Computed values

We ran SCAN+rVV10 on Be2Mg3Se2Te3 in R3m (+2% biaxial strain in the (0001) plane, other dimensions held) and found that its conduction-band effective mass is 0.24 m0.
When SnC in P63mc (-1.6% uniaxial strain along [11-20]) is calculated with GGA-PBEsol, the conduction-band effective mass is 0.09 m0.